Computed values

Task: estimate the DFT-r2SCAN result for a Zn atom (bonded to 4 O at 1.88 to 2.02 Å) in amorphous InGaZnO4 cooled from the melt at 3 K/ps (defect-free, quenched sample 4) (remark: such values missed their lab check; a learned potential made the glass).
Answer: quadrupole coupling C_Q of ⁶⁷Zn -19.4 MHz and field-gradient asymmetry η 0.55

Q: What does DFT-r2SCAN give for the Ta_Hf-N_i associate in baddeleyite-type HfO2 (charge 0, at a 3-fold site of O, C1 symmetry, local vibrational mode: the only one, mainly a stretch of O-N) (remark: its lab check passed, but had no case like this)?
A: The isotope shift of the harmonic wavenumber (¹⁵N in place of ¹⁴N at the defect's N) is -17.4 cm-1 and the isotope shift of the harmonic wavenumber (¹⁸O in place of ¹⁶O at an O 1.49 Å from the defect's N) is -18.6 cm-1.